Q: What does r²SCAN give for the (100) surface of CaRh2GaSi (P4/nmm) (8.2 Å film)?
A: The density of states within about 0.2 eV of the Fermi energy is 0.384 states/eV per atom.

Q: What does AM05 give for MgPt6Al (P4/mmm, No. 123)?
A: The density of states within about 0.4 eV of the Fermi energy is 0.657 states/eV per atom.

Task: estimate the HSE06 result for a neutral Zn antisite on the Pt site in Pt2CuZn (I4/mmm, No. 139) (32-atom host supercell, chemical potentials taken from the elemental phases) (remark: doubtful: it includes the strain energy of another functional's geometry).
Answer: ΔEf -0.1 eV

Task: estimate the HSE12s result for a (110)-oriented surface of CaMgYZn (P4mm, No. 99) (12.6 Å thick) (remark: doubtful: it includes the strain energy of another functional's geometry).
Answer: specific surface energy 0.8 J/m²

Q: What does r²SCAN give for Zr substituting for Nb in Ta2NbCN2 (P3m1) (1 in 4)?
A: The length of lattice vector a is 2.990 angstrom, the c is 8.633 angstrom, the mean dopant–neighbour distance over the 6 closest atoms is 2.302 angstrom and the volume change per atom is 1.136 %.

Q: What does N12 give for Co on the Ag site in Ag2MnSnS4 (I-42m, No. 121) (1/8 substitution) (remark: doubtful: it includes the strain energy of another functional's geometry)?
A: The ΔE_sub is 0.6 eV.

Task: estimate the MACE-MPA-0 (machine-learned potential) result for BaSrZrTaO6 (F-43m).
Answer: shear modulus (VRH average) 38.94 GPa, isotropic Young's modulus in the Voigt–Reuss–Hill (VRH) scheme 107.6 GPa, maximum zone-centre phonon frequency ω_max of the modelled cell 680.8 cm-1, polycrystalline Poisson's ratio ν (Hill average) 0.382, longitudinal sound speed in the polycrystalline material 5.456 km s⁻¹ and isotropic aggregate VS 2.385 km s⁻¹

Q: What does PBEsol give for a neutral native As interstitial in Sc2AsTe (P63/mmc, No. 194) (32-atom host supercell, chemical potentials taken from the elemental phases)?
A: The ΔEf is 3.2 eV.

Q: What does HSE06 give for a neutral S vacancy (site 2 of 3) in a sheet of FeNb2S6 (calculated in a cell of 27 atoms)?
A: The density of states within about 0.4 eV of the Fermi energy is 0.128 states/eV per atom, the spin polarisation of the electronic states near the Fermi level is -19.15 %, the total magnetic moment per cell is 6.931 Bohr magnetons and the maximum atom-resolved spin moment is 3.184 Bohr magnetons.

Q: What does r²SCAN+D3(BJ) give for Al2InGaTeSe3 (Pm, No. 6)?
A: The hole effective mass (harmonic mean over directions) is 0.346 m₀.

Q: What does HSE06 give for a (100)-oriented surface of V9W (P21/m, No. 11) (14.0 Å thick) (remark: doubtful: it includes the strain energy of another functional's geometry)?
A: The specific surface energy is 3.0 J/m².

Task: estimate the PBEsol result for a (110)-oriented surface of Co4Ni3 (Immm, No. 71) (10.0 Å thick).
Answer: electron work function 5.2 eV

Q: What does r²SCAN+D3(BJ) give for Sr on the Y site in YRhH6 (R-3m, No. 166) (1/8 substitution)?
A: The ΔE_sub is 1.9 eV.

Q: What does vdW-DF-cx give for Sb on the Zn site (next to 2 Br and 2 Cl) in Zn2Cl3Br (Pmm2, No. 25) (1/8 substitution)?
A: The ΔE_sub is 2.6 eV.

Q: What does HSE06 give for the (10-10) surface of Hf2Zr3N4 (P-3m1) (5.6 Å film)?
A: The density of states within about 0.2 eV of the Fermi energy is 0.575 states/eV per atom.

Q: What does r²SCAN give for Au on the Si site in zinc metasilicate ilmenite (1/8 substitution)?
A: The total magnetic moment per cell is 1 Bohr magnetons and the maximum atom-resolved spin moment is 0.368 Bohr magnetons.

Task: estimate the LAK result for Se substituting for O in a sheet of LaOAt (1 in 8).
Answer: EA 2.7 eV

Task: estimate the r²SCAN+rVV10 result for Hf3ZrCN2 (R3m, No. 160).
Answer: density of states within about 0.4 eV of the Fermi energy 0.455 states/eV per atom

Task: estimate the AM05 result for a neutral Cu antisite on the Ru site (site 2 of 2) in Ru2Ni3CuAl6 (P4mm, No. 99) (48-atom host supercell, chemical potentials taken from the elemental phases) (remark: doubtful: it includes the strain energy of another functional's geometry).
Answer: ΔEf 0.3 eV

Q: What does MACE-MPA-0 (machine-learned potential) give for La3Li3Bi2Sb2 (I-4, No. 82)?
A: The isotropic aggregate VS is 1.990 km s⁻¹ and the Debye temperature from elastic constants is 220.2 K.

Q: What does r²SCAN give for a neutral Zn vacancy in RuCuZn2 (P4/mmm, No. 123) (32-atom host supercell, chemical potentials taken from the elemental phases)?
A: The ΔEf is 2.4 eV.

Task: estimate the HSE06 result for a (10-11)-oriented surface of ScCo6Ge4Si2 (P6/mmm, No. 191) (3.7 Å thick) (remark: doubtful: it includes the strain energy of another functional's geometry).
Answer: specific surface energy 1.9 J/m²

Q: What does RS-DDH give for Cs2ZnP2Se6 (P-1, No. 2)?
A: The theoretical widest gap in the density of states around EF is 3.141 eV and the theoretical highest occupied to lowest unoccupied eigenvalue gap is 3.141 eV.

Q: What does MACE-MPA-0 (machine-learned potential) give for a (10-10)-oriented surface of GdPdSb (P63mc, No. 186) (15.8 Å thick)?
A: The specific surface energy is 1.1 J/m².

Q: What does LDA give for a (001)-oriented surface of RhPt2 (I41/amd, No. 141) (17.4 Å thick)?
A: The electron work function is 5.8 eV.

Task: estimate the vdW-DF-C09 result for a two-dimensional (2D) nanosheet of Mg2MnCl6 (C2/m, No. 12) (2-layer).
Answer: EA 4.5 eV

Task: estimate the r²SCAN result for a (100)-oriented surface of CdHg2SeTe2 (Imm2, No. 44) (9.0 Å thick).
Answer: average distance from each atom to its closest neighbor 2.707 angstrom, slab thickness d between the centres of the outermost atoms 7.421 angstrom and min. internuclear distance 2.592 angstrom

Task: estimate the HSE06+D3(BJ) result for ScAsS3 (P21/m, No. 11).
Answer: ΔHf -1.3 eV/atom

Q: What does PBEsol give for HfW3C4 (C2/m, No. 12)?
A: The lowest ω_opt(Γ) (< 0 if imaginary) is 14.18 cm-1.

Task: estimate the PET-OMat-S (machine-learned potential) result for the (100) surface of Sc2Zn (I4/mmm) (9.8 Å film).
Answer: specific surface energy 1.2 J/m²

Q: What does r²SCAN give for Hf2FeIr2CuGa2 (P-4m2, No. 115)?
A: The length of lattice vector a is 4.396 angstrom and the c is 6.229 angstrom.

Q: What does r²SCAN give for a neutral Ta antisite on the Sn site in Ta3Sn (P4/mmm, No. 123) (calculated in a cell of 32 atoms)?
A: The mean outward relaxation of the nearest neighbours around the defect is -0.006 angstrom and the maximum change in position of a host atom is 0.079 angstrom.